Within LAK on r2SCAN geometries, an H atom (neighbours Zn at 1.73 Å (which has 3 O), In at 1.95 Å (5 O); nearest O at 2.72 and 2.74 Å) at an O vacancy holding two H (charge +2; as one H on metal and a hydroxyl; the missing O was bonded to 4 In and 1 Zn; nearest metals Zn at 2.0 Å, In at 2.3 Å, In at 2.6 Å, In at 2.7 Å and In at 2.8 Å) in amorphous In-Zn mixed oxide with a molar In-to-Zn ratio of 5:1 (remark: such values missed their lab check, which had only other elements; a learned potential made the glass) is found to have a quadrupole coupling C_Q of ²H of 0.045 MHz and a field-gradient asymmetry η of 0.61.